DFT results

- In₄AlGaAs₆ (Cm, #8): DFT (PBEsol) energy of mixing ΔE_mix (reference states: In₂GaAs₃ and In₂AlAs₃, both in space group Imm2) 0.663 meV per atom